{"compound": "Bi3 S6 Sc1", "space_group": "R-3, no. 148", "system": "Bi–Sc antisite pair, charge: 0", "method": "r2SCAN+rVV10", "antisite pair formation energy (nearby sites) [eV]": 0.44}
{"compound": "Ag2 Mg1 S4 Sn1", "space_group": "P-42m, no. 111", "system": "Ag–Mg antisite pair, charge: 0", "method": "r²SCAN", "antisite pair formation energy (nearby sites) [eV]": 0.27}
{"compound": "Al10 Ge2 O19", "space_group": "Cmc21, no. 36", "system": "Al–Ge antisite pair, charge: 0", "method": "r²SCAN", "antisite pair formation energy (nearby sites) [eV]": -1.50}
{"compound": "Zr2InC MAX phase", "space_group": "P63/mmc, no. 194", "system": "In–Zr antisite pair, charge: 0", "method": "r²SCAN", "antisite pair formation energy (nearby sites) [eV]": 4.85}
{"compound": "CoNb3S6", "space_group": "P6322", "system": "Co and Nb on each other's sites, charge: 0", "method": "r²SCAN", "antisite pair formation energy (nearby sites) [eV]": 2.11}
{"compound": "Bi1 O19 Ta7", "space_group": "P-6c2, no. 188", "system": "Bi–Ta antisite pair, charge: 0", "method": "r²SCAN", "antisite pair formation energy (nearby sites) [eV]": 2.05}
{"compound": "Bi2 S1 Se2", "space_group": "R-3m, no. 166", "system": "S–Se antisite pair, charge: 0", "method": "r2SCAN+rVV10", "antisite pair formation energy (nearby sites) [eV]": 0.15}
{"compound": "Bi1 Ca2 O6 Sc1", "space_group": "P21/c, no. 14", "system": "Bi–Sc antisite pair, charge: 0", "method": "r²SCAN", "antisite pair formation energy (nearby sites) [eV]": 0.99}
{"compound": "ordered TiGe0.25Si0.75", "space_group": "P21/m, no. 11", "system": "Ge–Si antisite pair, charge: 0", "method": "r²SCAN", "antisite pair formation energy (nearby sites) [eV]": -0.03}
{"compound": "La4Si7", "space_group": "C2/m", "system": "La and Si on each other's sites, charge: 0", "method": "r²SCAN", "remark": "ends as another defect, in which an exchanged atom lies far from the site that it was given", "antisite pair formation energy (nearby sites) [eV]": 4.58}
{"compound": "Cd2 Hg2 Mg1 Se5", "space_group": "I-4m2, no. 119", "system": "Cd–Mg antisite pair, charge: 0", "method": "r2SCAN+rVV10", "antisite pair formation energy (nearby sites) [eV]": 0.02}
{"compound": "A15 Nb3Pt", "system": "Nb–Pt antisite pair, charge: 0", "method": "r²SCAN", "antisite pair formation energy (nearby sites) [eV]": 0.65}
{"compound": "pyrochlore yttrium dititanate", "system": "Ti–Y antisite pair, charge: 0", "method": "r²SCAN", "antisite pair formation energy (nearby sites) [eV]": 2.27}
{"compound": "Au2 Ca5", "space_group": "C2/c, no. 15", "system": "Au–Ca antisite pair, charge: 0", "method": "r²SCAN", "remark": "ends as another defect, in which an exchanged atom lies far from the site that it was given", "antisite pair formation energy (nearby sites) [eV]": 2.11}
{"compound": "Bi2 O9 Si3", "space_group": "P63/m, no. 176", "system": "Bi–Si antisite pair, charge: 0", "method": "r²SCAN", "antisite pair formation energy (nearby sites) [eV]": 2.70}
{"compound": "Fe4 Pt5 W1", "space_group": "P4/mmm, no. 123", "system": "Fe–W antisite pair, charge: 0", "method": "r²SCAN", "antisite pair formation energy (nearby sites) [eV]": 0.38}
{"compound": "Au8 Ge3 Sr3", "space_group": "Pnnm, no. 58", "system": "Au–Ge antisite pair, charge: 0", "method": "r²SCAN", "antisite pair formation energy (nearby sites) [eV]": -0.02}
{"compound": "ordered Hf0.5Ti0.5O2", "space_group": "P1, no. 1", "system": "Hf–Ti antisite pair, charge: 0", "method": "r²SCAN", "antisite pair formation energy (nearby sites) [eV]": -0.12}
{"compound": "Ca1 Ga1 N1", "space_group": "P4/nmm, no. 129", "system": "Ca–Ga antisite pair, charge: 0", "method": "r²SCAN", "antisite pair formation energy (nearby sites) [eV]": 2.94}
{"compound": "InS", "space_group": "Pnnm", "system": "In and S on each other's sites, charge: 0", "method": "r²SCAN", "remark": "ends as another defect, in which an exchanged atom lies far from the site that it was given", "antisite pair formation energy (nearby sites) [eV]": 3.16}
{"compound": "PbZrO3", "space_group": "Pbam", "system": "Pb and Zr on each other's sites, charge: 0", "method": "r²SCAN", "antisite pair formation energy (nearby sites) [eV]": 2.51}
{"compound": "Bi1 O8 V2 Y1", "space_group": "I-4m2, no. 119", "system": "Bi–Y antisite pair, charge: 0", "method": "r²SCAN", "antisite pair formation energy (nearby sites) [eV]": -0.08}
{"compound": "Zn4InGaO7", "space_group": "P63/mmc", "system": "Ga and Zn on each other's sites, charge: 0", "method": "r²SCAN", "antisite pair formation energy (nearby sites) [eV]": -0.22}
{"compound": "B1 Mn1 O3", "space_group": "C2/c, no. 15", "system": "B–Mn antisite pair, charge: 0", "method": "r2SCAN+U", "remark": "ends as another defect, in which an exchanged atom lies far from the site that it was given", "antisite pair formation energy (nearby sites) [eV]": 3.08}